Relaxed structures from a DFT study of Nb on Mo's site beside C on S's site in free-standing monolayer 2H-MoS2

They can include metastable forms and reference structures, such as a clean host or a free molecule. Learned potentials proposed many of the starting structures, and made any amorphous part.

A slab (CMo35NbS71, charge +2, net moment 1 μB), relaxed in r2SCAN+rVV10:
108
Lattice="19.0338 0 0 -9.5169 16.4837 0 0 0 19" pbc="T T F"
S 3.283 1.813 7.885
S 15.751 1.816 7.886
S -0.003 1.854 7.942
S -1.632 4.622 7.908
S 1.631 4.627 7.901
S -7.883 15.518 7.943
S 7.882 15.515 7.938
S 6.391 1.833 7.962
S 9.517 1.833 7.977
S 12.643 1.834 7.963
S 4.797 4.599 7.962
S 7.946 4.593 7.982
S 11.089 4.594 7.983
S 14.237 4.599 7.965
S -3.192 7.342 7.976
S -0.001 7.328 7.973
S 3.193 7.344 7.974
S 6.357 7.344 7.989
S 9.518 7.344 7.998
S 12.678 7.344 7.991
S -4.758 10.072 7.996
S -1.586 10.063 7.989
S 1.585 10.063 7.987
S 4.758 10.072 7.994
S 7.935 10.082 8.005
S 11.099 10.082 8.006
S -6.328 12.798 7.997
S -3.164 12.805 7.989
S -0.001 12.806 7.987
S 3.163 12.805 7.987
S 6.327 12.798 7.995
S 9.517 12.827 8.007
S -4.719 15.55 7.97
S -1.571 15.555 7.977
S 1.571 15.555 7.976
S 4.719 15.55 7.968
Mo 1.736 2.788 9.41
Mo 17.298 2.78 9.417
Mo 3.217 0.022 9.495
Mo 6.37 0 9.525
Mo 9.517 0.001 9.535
Mo 12.663 -0.001 9.524
Mo 15.819 0.024 9.493
Mo 4.806 2.759 9.502
Mo 7.942 2.754 9.534
Mo 11.091 2.754 9.534
Mo 14.228 2.759 9.504
Mo 0.001 5.478 9.497
Mo 3.189 5.504 9.511
Mo 6.361 5.507 9.535
Mo 9.517 5.51 9.546
Mo 12.673 5.506 9.537
Mo 15.846 5.503 9.515
Mo -1.594 8.225 9.536
Mo 1.594 8.225 9.534
Mo 4.763 8.246 9.547
Mo 14.271 8.246 9.549
Mo -3.165 10.977 9.549
Mo 0 10.977 9.544
Mo 3.165 10.977 9.547
Mo -7.897 13.726 9.55
Mo -4.744 13.73 9.541
Mo -1.583 13.726 9.541
Mo 1.582 13.726 9.54
Mo 4.743 13.73 9.539
Mo 7.897 13.724 9.549
Nb 9.509 16.416 9.507
Mo 7.931 8.25 9.555
Mo 11.103 8.25 9.557
Mo -6.339 10.98 9.558
Mo 6.339 10.98 9.556
Mo 9.517 11.004 9.562
C 0.006 2.038 9.954
S 3.19 1.848 11.05
S -1.591 4.542 11.045
S 1.593 4.544 11.045
S 6.36 1.835 11.081
S 9.516 1.833 11.093
S 12.673 1.834 11.081
S 15.842 1.844 11.052
S 4.774 4.58 11.072
S 7.935 4.584 11.096
S 11.098 4.584 11.097
S 14.26 4.579 11.075
S -3.175 7.311 11.095
S 0.001 7.288 11.073
S 3.176 7.311 11.092
S 6.346 7.328 11.104
S 9.517 7.333 11.11
S 12.687 7.328 11.106
S -4.749 10.067 11.11
S -1.581 10.052 11.099
S 1.582 10.052 11.098
S 4.749 10.066 11.108
S 7.93 10.079 11.114
S 11.104 10.079 11.115
S -6.321 12.814 11.105
S -3.163 12.815 11.1
S 0 12.81 11.097
S 3.162 12.815 11.098
S 6.319 12.813 11.102
S 9.516 12.842 11.103
S -7.883 15.592 11.071
S -4.74 15.583 11.073
S -1.58 15.565 11.091
S 1.58 15.565 11.09
S 4.741 15.583 11.071
S 7.879 15.589 11.075

A slab (CMo35NbS71, charge +2, net moment 3 μB), relaxed in r2SCAN+rVV10:
108
Lattice="19.0338 0 0 -9.5169 16.4837 0 0 0 19" pbc="T T F"
S 3.243 1.827 7.91
S 15.79 1.827 7.91
S 0 1.868 7.926
S -1.631 4.654 7.889
S 1.631 4.654 7.888
S -7.854 15.496 7.904
S 7.853 15.496 7.904
S 6.376 1.834 7.976
S 9.517 1.832 7.991
S 12.657 1.834 7.976
S 4.786 4.594 7.971
S 7.941 4.583 7.994
S 11.093 4.583 7.994
S 14.247 4.594 7.971
S 6.354 7.333 7.992
S 9.517 7.327 7.999
S 12.679 7.333 7.992
S -3.193 7.353 7.971
S 0 7.352 7.958
S 3.192 7.354 7.971
S -4.757 10.07 7.988
S -1.587 10.08 7.981
S 1.586 10.08 7.981
S 4.756 10.07 7.988
S 7.93 10.064 7.995
S 11.104 10.064 7.995
S -6.324 12.785 7.98
S -3.162 12.812 7.986
S 0 12.818 7.987
S 3.161 12.811 7.985
S 6.323 12.785 7.98
S 9.517 12.798 7.98
S -4.715 15.549 7.966
S 4.714 15.549 7.966
S -1.574 15.563 7.986
S 1.573 15.563 7.986
Mo 1.675 2.833 9.408
Mo 17.359 2.833 9.408
Nb 9.517 16.375 9.442
Mo 6.36 0.002 9.534
Mo 9.516 0.002 9.546
Mo 12.673 0.002 9.534
Mo 4.777 2.748 9.512
Mo 7.937 2.748 9.547
Mo 11.096 2.748 9.547
Mo 14.256 2.748 9.512
Mo -3.181 5.515 9.509
Mo 0 5.494 9.475
Mo 3.181 5.515 9.508
Mo 6.353 5.5 9.542
Mo 12.681 5.5 9.542
Mo -4.763 8.247 9.545
Mo -1.593 8.242 9.526
Mo 1.592 8.242 9.526
Mo 4.762 8.247 9.545
Mo -6.338 10.975 9.548
Mo -3.168 10.984 9.544
Mo 0 10.988 9.54
Mo 3.168 10.984 9.544
Mo 6.337 10.975 9.548
Mo 9.517 10.984 9.546
Mo -7.908 13.707 9.522
Mo -4.749 13.728 9.534
Mo -1.584 13.732 9.544
Mo 1.583 13.732 9.544
Mo 4.748 13.728 9.534
Mo 7.908 13.707 9.522
Mo -6.307 16.476 9.492
Mo 6.306 16.475 9.492
Mo 9.517 5.5 9.554
Mo 7.932 8.24 9.554
Mo 11.101 8.24 9.554
C 0 1.892 10
S 3.141 1.841 11.03
S 15.893 1.84 11.03
S -1.574 4.563 11.037
S 1.574 4.563 11.037
S 6.343 1.834 11.09
S 9.517 1.83 11.105
S 12.691 1.834 11.09
S 4.754 4.58 11.075
S 7.93 4.579 11.104
S 11.104 4.579 11.104
S 14.279 4.58 11.075
S -3.17 7.324 11.086
S 0 7.302 11.059
S 3.169 7.324 11.086
S 6.343 7.326 11.104
S 9.517 7.326 11.112
S 12.69 7.326 11.104
S -4.751 10.07 11.105
S -1.582 10.063 11.093
S 1.582 10.063 11.094
S 4.751 10.07 11.105
S 7.929 10.073 11.106
S 11.104 10.073 11.106
S -6.334 12.81 11.093
S -3.169 12.818 11.098
S 0 12.815 11.1
S 3.169 12.817 11.098
S 6.333 12.81 11.092
S 9.517 12.823 11.083
S -7.897 15.569 11.062
S -4.751 15.572 11.076
S -1.585 15.566 11.098
S 1.585 15.566 11.098
S 4.75 15.572 11.076
S 7.896 15.569 11.062

A slab (CMo35NbS71, charge +1), relaxed in r2SCAN+rVV10:
108
Lattice="19.0338 0 0 -9.5169 16.4837 0 0 0 19" pbc="T T F"
S 3.281 1.815 7.887
S 15.756 1.813 7.887
S 0.003 1.853 7.94
S -1.629 4.625 7.905
S 1.632 4.623 7.908
S -7.88 15.516 7.938
S 7.881 15.518 7.941
S 6.392 1.833 7.959
S 9.518 1.832 7.973
S 12.643 1.832 7.959
S 4.797 4.598 7.962
S 7.945 4.594 7.978
S 11.09 4.593 7.978
S 14.238 4.597 7.96
S -3.191 7.344 7.971
S 0.001 7.328 7.97
S 3.192 7.343 7.973
S 6.358 7.345 7.986
S 9.517 7.343 7.992
S 12.677 7.345 7.985
S -4.757 10.072 7.989
S -1.585 10.065 7.983
S 1.587 10.065 7.984
S 4.759 10.072 7.99
S 7.934 10.082 8
S 11.1 10.082 7.999
S -6.328 12.798 7.99
S -3.161 12.805 7.982
S 0.001 12.805 7.982
S 3.163 12.805 7.984
S 6.329 12.798 7.992
S 9.518 12.825 8.003
S -4.718 15.549 7.965
S 4.719 15.548 7.967
S -1.57 15.555 7.971
S 1.572 15.555 7.972
Mo 1.732 2.781 9.42
Mo 17.304 2.785 9.417
Mo 3.22 0.024 9.494
Mo 6.37 0 9.522
Mo 12.665 0 9.523
Mo 15.814 0.022 9.495
Mo 4.806 2.756 9.503
Mo 7.946 2.754 9.531
Mo 11.09 2.754 9.531
Mo 14.229 2.755 9.502
Mo 0.001 5.478 9.498
Mo 3.191 5.505 9.513
Mo 6.36 5.508 9.534
Mo 9.518 5.507 9.542
Mo 12.675 5.508 9.533
Mo 15.844 5.505 9.511
Mo -1.591 8.228 9.532
Mo 1.592 8.228 9.534
Mo 4.764 8.244 9.546
Mo 14.271 8.244 9.544
Mo -3.166 10.979 9.544
Mo 0.001 10.975 9.541
Mo 3.168 10.979 9.546
Mo -7.899 13.724 9.547
Mo -4.742 13.727 9.537
Mo -1.579 13.728 9.537
Mo 1.581 13.728 9.538
Mo 4.744 13.727 9.538
Mo 7.901 13.726 9.547
Nb 9.522 16.414 9.506
Mo 0.001 16.481 9.532
Mo 7.935 8.251 9.552
Mo 11.1 8.251 9.552
Mo -6.335 10.981 9.553
Mo 6.337 10.982 9.554
Mo 9.518 10.999 9.558
C -0.002 2.034 9.971
S -1.593 4.547 11.046
S 1.594 4.546 11.047
S 3.194 1.844 11.054
S 6.364 1.833 11.08
S 9.518 1.832 11.091
S 12.673 1.834 11.08
S 15.842 1.845 11.052
S 4.777 4.579 11.074
S 7.937 4.584 11.095
S 11.099 4.584 11.094
S 14.259 4.579 11.072
S -3.175 7.313 11.092
S 0 7.292 11.074
S 3.177 7.314 11.094
S 6.349 7.33 11.104
S 9.518 7.332 11.108
S 12.686 7.329 11.102
S -4.748 10.066 11.108
S -1.582 10.054 11.097
S 1.583 10.054 11.098
S 4.75 10.067 11.109
S 7.93 10.079 11.113
S 11.106 10.079 11.112
S -6.319 12.812 11.102
S -3.161 12.815 11.098
S 0.001 12.81 11.097
S 3.162 12.815 11.099
S 6.322 12.812 11.103
S 9.518 12.838 11.102
S -7.878 15.588 11.074
S -4.738 15.58 11.071
S -1.579 15.564 11.09
S 1.58 15.565 11.09
S 4.738 15.58 11.073
S 7.881 15.589 11.072

A slab (CMo35NbS71, charge +1, net moment 2 μB), relaxed in r2SCAN+rVV10:
108
Lattice="19.0338 0 0 -9.5169 16.4837 0 0 0 19" pbc="T T F"
S 3.238 1.829 7.912
S 15.795 1.829 7.912
S 0 1.872 7.916
S -1.629 4.654 7.89
S 1.629 4.654 7.889
S -7.853 15.501 7.906
S 7.852 15.5 7.906
S 6.376 1.835 7.972
S 9.517 1.833 7.986
S 12.657 1.835 7.973
S 4.786 4.594 7.968
S 7.94 4.585 7.989
S 11.093 4.585 7.989
S 14.248 4.594 7.969
S 6.354 7.334 7.987
S 9.517 7.327 7.994
S 12.679 7.334 7.988
S -3.19 7.353 7.968
S 0 7.352 7.954
S 3.19 7.354 7.968
S -4.756 10.07 7.985
S -1.587 10.081 7.977
S 1.586 10.081 7.977
S 4.755 10.07 7.984
S 7.929 10.065 7.991
S 11.105 10.065 7.991
S -6.324 12.787 7.978
S -3.16 12.812 7.982
S -0.001 12.818 7.983
S 3.159 12.812 7.981
S 6.323 12.787 7.978
S 9.517 12.799 7.977
S -4.713 15.55 7.963
S 4.712 15.549 7.963
S -1.574 15.564 7.982
S 1.573 15.564 7.982
Mo 1.665 2.835 9.413
Mo 17.368 2.834 9.413
Nb 9.516 16.385 9.443
Mo 6.36 0.004 9.532
Mo 9.516 0.001 9.544
Mo 12.673 0.004 9.532
Mo 4.776 2.747 9.511
Mo 7.939 2.75 9.544
Mo 11.094 2.75 9.544
Mo 14.257 2.747 9.512
Mo -3.183 5.515 9.508
Mo 0 5.494 9.476
Mo 3.182 5.515 9.507
Mo 6.352 5.502 9.54
Mo 12.682 5.502 9.54
Mo -4.762 8.245 9.543
Mo -1.59 8.245 9.525
Mo 1.589 8.245 9.524
Mo 4.761 8.245 9.542
Mo -6.335 10.976 9.546
Mo -3.17 10.986 9.542
Mo 0 10.987 9.538
Mo 3.169 10.985 9.542
Mo 6.335 10.976 9.545
Mo 9.517 10.984 9.544
Mo -7.91 13.71 9.521
Mo -4.747 13.727 9.533
Mo -1.581 13.733 9.542
Mo 1.58 13.733 9.541
Mo 4.746 13.727 9.533
Mo 7.909 13.71 9.521
Mo -6.301 16.477 9.493
Mo 6.3 16.476 9.493
Mo 9.517 5.498 9.551
Mo 7.933 8.241 9.551
Mo 11.1 8.241 9.551
C 0.001 1.897 10.034
S 3.142 1.843 11.033
S 15.891 1.842 11.032
S -1.574 4.568 11.04
S 1.575 4.568 11.041
S 6.344 1.836 11.09
S 9.516 1.831 11.105
S 12.689 1.836 11.09
S 4.755 4.58 11.075
S 7.929 4.581 11.103
S 11.104 4.581 11.104
S 14.278 4.58 11.076
S -3.169 7.326 11.087
S 0 7.305 11.062
S 3.168 7.325 11.086
S 6.344 7.327 11.104
S 9.517 7.326 11.111
S 12.689 7.327 11.104
S -4.751 10.069 11.105
S -1.583 10.065 11.094
S 1.582 10.065 11.094
S 4.75 10.069 11.105
S 7.928 10.073 11.105
S 11.105 10.073 11.105
S -6.333 12.811 11.092
S -3.167 12.818 11.098
S 0 12.815 11.1
S 3.166 12.818 11.098
S 6.332 12.81 11.091
S 9.516 12.823 11.083
S -7.895 15.573 11.06
S -4.747 15.572 11.077
S -1.584 15.567 11.098
S 1.583 15.567 11.098
S 4.745 15.571 11.077
S 7.894 15.572 11.06

A slab (CMo35NbS71, net moment 1 μB), relaxed in r2SCAN+rVV10:
108
Lattice="19.0338 0 0 -9.5169 16.4837 0 0 0 19" pbc="T T F"
S 3.229 1.817 7.942
S 15.805 1.818 7.941
S 0 1.873 7.871
S -1.609 4.629 7.948
S 1.61 4.631 7.947
S -7.867 15.516 7.943
S 7.867 15.516 7.941
S 6.37 1.831 7.995
S 9.517 1.833 8.007
S 12.665 1.831 7.995
S 4.773 4.588 7.994
S 7.937 4.585 8.009
S 11.098 4.585 8.009
S 14.261 4.589 7.994
S -3.182 7.344 7.999
S 3.183 7.345 7.999
S 6.35 7.333 8.012
S 9.517 7.331 8.016
S 12.685 7.333 8.012
S 0 7.352 7.988
S -4.755 10.07 8.012
S -1.586 10.077 8.006
S 1.586 10.077 8.006
S 4.755 10.071 8.011
S 7.931 10.072 8.016
S 11.104 10.073 8.016
S -6.325 12.797 8.004
S -3.161 12.811 8.006
S 0 12.815 8.007
S 3.161 12.811 8.006
S 6.326 12.796 8.003
S 9.517 12.815 8.006
S -4.719 15.55 7.988
S -1.573 15.561 8.002
S 1.574 15.561 8.002
S 4.72 15.55 7.987
Mo 3.212 0.002 9.52
Mo 15.824 0.003 9.519
Mo 4.773 2.746 9.534
Mo 14.262 2.746 9.534
Mo 1.631 2.777 9.46
Mo 17.402 2.775 9.461
Mo -3.173 5.507 9.54
Mo 0 5.51 9.523
Mo 3.174 5.508 9.539
Mo -7.907 13.723 9.548
Mo 7.908 13.723 9.547
Nb 9.515 16.447 9.478
Mo 9.517 -0.001 9.563
Mo 7.936 2.75 9.562
Mo 11.099 2.75 9.562
Mo 6.348 5.498 9.562
Mo 9.517 5.498 9.569
Mo 12.687 5.498 9.562
Mo -4.758 8.243 9.568
Mo -1.587 8.244 9.557
Mo 1.588 8.244 9.556
Mo 4.759 8.244 9.567
Mo 7.932 8.244 9.572
Mo 11.103 8.244 9.572
Mo -6.336 10.982 9.57
Mo -3.168 10.985 9.567
Mo 0 10.987 9.565
Mo 3.168 10.985 9.567
Mo 6.336 10.982 9.569
Mo 9.517 10.992 9.568
Mo -4.745 13.728 9.558
Mo -1.581 13.732 9.564
Mo 1.582 13.732 9.564
Mo 4.746 13.728 9.557
Mo -3.155 16.481 9.553
Mo 3.156 16.481 9.552
C 0.003 1.948 10.226
S 3.152 1.833 11.068
S 6.343 1.832 11.108
S 9.517 1.832 11.12
S 12.691 1.831 11.108
S 15.882 1.833 11.068
S -1.571 4.56 11.071
S 1.572 4.561 11.071
S 4.753 4.574 11.101
S 7.929 4.58 11.121
S 11.105 4.58 11.121
S 14.282 4.573 11.101
S -3.168 7.321 11.115
S 0 7.318 11.103
S 3.168 7.321 11.115
S 6.343 7.325 11.124
S 9.517 7.328 11.129
S 12.691 7.325 11.125
S -4.752 10.07 11.128
S -1.583 10.068 11.121
S 1.584 10.068 11.121
S 4.752 10.07 11.127
S 7.93 10.078 11.126
S 11.104 10.078 11.126
S -6.332 12.817 11.116
S -3.166 12.819 11.121
S 0 12.817 11.122
S 3.167 12.819 11.121
S 6.332 12.817 11.115
S 9.517 12.836 11.106
S -7.899 15.583 11.082
S -4.746 15.572 11.1
S -1.582 15.566 11.119
S 1.583 15.566 11.118
S 4.747 15.573 11.098
S 7.899 15.583 11.082

A slab (CMo35NbS71, net moment 1 μB), relaxed in r2SCAN+rVV10:
108
Lattice="19.0338 0 0 -9.5169 16.4837 0 0 0 19" pbc="T T F"
S 3.229 1.817 7.944
S 15.806 1.817 7.944
S 0.001 1.873 7.871
S -1.608 4.63 7.949
S 1.61 4.63 7.949
S -7.867 15.517 7.944
S 7.868 15.517 7.944
S 6.37 1.831 7.996
S 9.518 1.833 8.008
S 12.665 1.831 7.996
S 4.773 4.589 7.995
S 7.937 4.585 8.01
S 11.098 4.585 8.01
S 14.262 4.589 7.995
S -3.181 7.345 8
S 3.183 7.345 8
S 6.35 7.333 8.013
S 9.518 7.331 8.017
S 12.685 7.333 8.013
S 0.001 7.352 7.989
S -4.754 10.071 8.012
S -1.585 10.078 8.007
S 1.587 10.078 8.007
S 4.756 10.071 8.013
S 7.931 10.073 8.017
S 11.104 10.073 8.017
S -6.325 12.797 8.005
S -3.16 12.811 8.007
S 0.001 12.816 8.009
S 3.162 12.811 8.007
S 6.326 12.797 8.005
S 9.518 12.816 8.008
S -4.718 15.55 7.989
S -1.573 15.561 8.003
S 1.574 15.561 8.003
S 4.72 15.55 7.989
Mo 3.212 0.003 9.521
Mo 15.824 0.003 9.521
Mo 4.773 2.746 9.535
Mo 14.263 2.746 9.535
Mo 1.631 2.776 9.462
Mo 17.405 2.775 9.462
Mo -3.172 5.507 9.541
Mo 0.001 5.511 9.524
Mo 3.174 5.507 9.541
Mo -7.907 13.723 9.549
Mo 7.909 13.724 9.549
Nb 9.518 16.448 9.48
Mo 9.518 -0.001 9.564
Mo 7.936 2.75 9.563
Mo 11.099 2.75 9.563
Mo 6.348 5.499 9.563
Mo 9.518 5.499 9.57
Mo 12.688 5.499 9.563
Mo -4.758 8.244 9.569
Mo -1.587 8.245 9.558
Mo 1.589 8.245 9.558
Mo 4.759 8.244 9.569
Mo 7.932 8.244 9.573
Mo 11.103 8.244 9.573
Mo -6.335 10.982 9.571
Mo -3.167 10.986 9.568
Mo 0.001 10.987 9.566
Mo 3.169 10.986 9.569
Mo 6.337 10.982 9.571
Mo 9.518 10.993 9.57
Mo -4.744 13.728 9.559
Mo -1.58 13.733 9.565
Mo 1.582 13.733 9.565
Mo 4.746 13.728 9.559
Mo -3.155 16.481 9.554
Mo 3.156 16.481 9.554
C 0.001 1.949 10.231
S 3.152 1.833 11.069
S 6.344 1.832 11.109
S 9.518 1.832 11.121
S 12.692 1.832 11.109
S 15.883 1.833 11.069
S -1.57 4.561 11.073
S 1.572 4.561 11.073
S 4.753 4.574 11.102
S 7.93 4.58 11.122
S 11.106 4.58 11.122
S 14.282 4.574 11.102
S -3.167 7.321 11.116
S 0.001 7.318 11.104
S 3.169 7.321 11.116
S 6.344 7.325 11.125
S 9.518 7.328 11.129
S 12.692 7.325 11.125
S -4.751 10.07 11.128
S -1.582 10.068 11.123
S 1.584 10.068 11.123
S 4.753 10.07 11.128
S 7.931 10.078 11.127
S 11.105 10.078 11.127
S -6.331 12.817 11.117
S -3.166 12.819 11.122
S 0.001 12.817 11.124
S 3.167 12.819 11.122
S 6.333 12.817 11.117
S 9.518 12.837 11.108
S -7.898 15.583 11.084
S -4.746 15.573 11.101
S -1.582 15.567 11.12
S 1.584 15.567 11.12
S 4.748 15.573 11.101
S 7.9 15.583 11.084

A slab (CMo35NbS71, charge +1), relaxed in HSE06:
108
Lattice="18.902 0 0 -9.451 16.3696 0 0 0 19" pbc="T T F"
S 3.27 1.799 7.893
S 15.632 1.801 7.894
S -1.624 4.589 7.918
S 1.624 4.592 7.914
S -7.827 15.413 7.949
S 7.827 15.411 7.946
S -0.002 1.842 7.962
S 6.353 1.819 7.968
S 9.451 1.818 7.983
S 12.55 1.819 7.969
S 4.768 4.568 7.97
S 7.892 4.563 7.988
S 11.011 4.563 7.988
S 14.135 4.568 7.972
S -3.17 7.292 7.984
S 0 7.271 7.983
S 3.17 7.293 7.983
S 6.314 7.297 7.995
S 9.452 7.294 8.002
S 12.589 7.296 7.997
S -4.725 10.003 8.001
S -1.575 9.992 7.996
S 1.575 9.992 7.995
S 4.726 10.004 8
S 7.879 10.015 8.009
S 11.024 10.015 8.01
S -6.286 12.712 8
S -3.141 12.716 7.995
S 0 12.714 7.993
S 3.141 12.716 7.994
S 6.286 12.712 8
S 9.451 12.738 8.012
S -4.684 15.44 7.976
S -1.56 15.445 7.982
S 1.56 15.445 7.982
S 4.685 15.441 7.976
Mo 1.734 2.764 9.419
Mo 17.168 2.76 9.423
Mo 3.202 0.026 9.497
Mo 6.327 -0.001 9.525
Mo 12.575 -0.001 9.525
Mo 15.701 0.027 9.497
Mo 4.779 2.738 9.503
Mo 7.892 2.735 9.533
Mo 11.01 2.735 9.533
Mo 14.123 2.738 9.505
Mo 0.001 5.433 9.502
Mo 3.174 5.466 9.514
Mo 6.318 5.472 9.535
Mo 9.451 5.471 9.544
Mo 12.585 5.471 9.536
Mo 15.728 5.466 9.516
Mo -1.579 8.167 9.537
Mo 1.58 8.167 9.537
Mo 4.731 8.188 9.547
Mo 14.172 8.188 9.548
Mo -3.145 10.902 9.549
Mo 0 10.897 9.545
Mo 3.145 10.902 9.548
Mo -7.847 13.632 9.549
Mo -4.711 13.633 9.541
Mo -1.569 13.631 9.541
Mo 1.569 13.631 9.54
Mo 4.711 13.633 9.54
Mo 7.847 13.631 9.548
Nb 9.446 16.3 9.509
Mo 0 16.365 9.534
Mo 7.88 8.197 9.554
Mo 11.023 8.197 9.555
Mo -6.292 10.909 9.557
Mo 6.292 10.908 9.556
Mo 9.451 10.925 9.56
C 0.004 2.052 9.952
S 3.184 1.831 11.048
S -1.588 4.512 11.044
S 1.59 4.514 11.043
S 6.323 1.821 11.074
S 9.451 1.818 11.085
S 12.579 1.82 11.074
S 15.718 1.83 11.05
S 4.748 4.549 11.067
S 14.155 4.549 11.069
S 7.882 4.554 11.088
S 11.02 4.553 11.089
S 0.001 7.234 11.069
S -3.156 7.262 11.089
S 3.157 7.262 11.087
S 6.306 7.281 11.096
S 9.451 7.283 11.102
S 12.596 7.281 11.098
S -4.718 9.999 11.104
S -1.571 9.982 11.093
S 1.572 9.982 11.093
S 4.718 9.998 11.103
S 7.875 10.012 11.107
S 11.027 10.012 11.107
S -6.279 12.727 11.099
S -3.14 12.726 11.093
S 0 12.719 11.092
S 3.141 12.726 11.093
S 6.279 12.726 11.098
S 9.451 12.752 11.096
S -7.823 15.482 11.07
S -4.704 15.473 11.066
S -1.568 15.456 11.085
S 1.568 15.455 11.085
S 4.704 15.472 11.065
S 7.821 15.481 11.073

A slab (CMo35NbS71, charge +1, net moment 2 μB), relaxed in HSE06:
108
Lattice="18.902 0 0 -9.451 16.3696 0 0 0 19" pbc="T T F"
S 3.221 1.818 7.925
S 15.681 1.817 7.926
S 0 1.863 7.944
S -1.623 4.63 7.894
S 1.623 4.631 7.892
S -7.788 15.384 7.909
S 7.787 15.384 7.91
S 6.334 1.822 7.985
S 9.451 1.82 8.001
S 12.568 1.822 7.985
S 4.756 4.564 7.98
S 7.887 4.552 8.002
S 11.016 4.552 8.003
S 14.147 4.564 7.981
S -3.169 7.305 7.98
S 0 7.303 7.965
S 3.17 7.305 7.979
S 6.311 7.282 8
S 9.452 7.275 8.007
S 12.592 7.282 8.001
S -4.722 10 7.998
S -1.575 10.011 7.99
S 1.575 10.011 7.99
S 4.722 9.999 7.997
S 7.874 9.992 8.003
S 11.029 9.992 8.004
S -6.277 12.694 7.988
S -3.138 12.722 7.995
S 0 12.73 7.997
S 3.137 12.722 7.994
S 6.277 12.694 7.987
S 9.451 12.704 7.986
S -4.675 15.44 7.974
S 4.673 15.439 7.973
S -1.562 15.456 7.996
S 1.561 15.456 7.996
Mo 1.656 2.831 9.41
Mo 17.247 2.831 9.411
Nb 9.451 16.252 9.432
Mo 6.317 0.003 9.537
Mo 9.451 0.001 9.55
Mo 12.585 0.003 9.537
Mo 4.747 2.731 9.515
Mo 7.883 2.731 9.55
Mo 14.155 2.73 9.516
Mo -3.161 5.479 9.512
Mo 0.002 5.453 9.475
Mo 3.162 5.479 9.51
Mo 6.309 5.464 9.545
Mo 12.594 5.464 9.546
Mo -4.729 8.188 9.548
Mo -1.579 8.187 9.528
Mo 1.579 8.188 9.528
Mo 4.729 8.188 9.547
Mo -6.291 10.899 9.55
Mo -3.147 10.909 9.547
Mo 0 10.911 9.544
Mo 3.147 10.908 9.547
Mo 6.291 10.898 9.549
Mo 9.451 10.905 9.547
Mo -7.856 13.608 9.521
Mo -4.714 13.632 9.537
Mo -1.571 13.638 9.547
Mo 1.57 13.638 9.547
Mo 4.713 13.631 9.537
Mo 7.855 13.607 9.521
Mo -6.251 16.359 9.496
Mo 6.249 16.356 9.495
Mo 11.019 2.73 9.55
Mo 9.451 5.46 9.557
Mo 7.878 8.183 9.556
Mo 11.024 8.183 9.556
C 0.003 1.869 10.013
S 3.12 1.832 11.024
S 15.782 1.83 11.023
S -1.563 4.538 11.037
S 1.566 4.539 11.037
S 6.299 1.824 11.088
S 9.451 1.819 11.102
S 12.602 1.823 11.088
S 4.723 4.55 11.072
S 7.875 4.549 11.101
S 11.027 4.549 11.102
S 14.18 4.549 11.073
S -3.146 7.275 11.084
S 0.001 7.251 11.054
S 3.147 7.275 11.083
S 6.3 7.276 11.101
S 9.451 7.275 11.108
S 12.602 7.276 11.102
S -4.718 9.999 11.102
S -1.571 9.994 11.091
S 1.571 9.993 11.09
S 4.718 9.998 11.101
S 7.874 10.002 11.101
S 11.028 10.002 11.101
S -6.291 12.721 11.088
S -3.146 12.728 11.095
S 0 12.726 11.097
S 3.146 12.728 11.094
S 6.29 12.72 11.087
S 9.451 12.732 11.077
S -7.838 15.46 11.053
S -4.712 15.463 11.074
S -1.573 15.459 11.096
S 1.572 15.459 11.096
S 4.711 15.461 11.074
S 7.837 15.458 11.052
